When a surface W atom (bonded to H, 2 O and 10 W; 1.1 Å below the adsorbate-free surface's top heavy atom) beside the adsorbed product of the step N2H4 → NHNH2* + H* (N2H4 dissociates at a bond to H) on W(110) with half a monolayer of O adsorbed at three-fold hollows in a (2×1) pattern (coverage 0.88 per nm²) is calculated with r2SCAN on r2SCAN+rVV10 geometries (remark: the product may have lower forms), the ground-state Bader charge of W is 0.78 e and the final-state partial charge on W from Bader analysis, including the charge of the core hole is 0.21 e.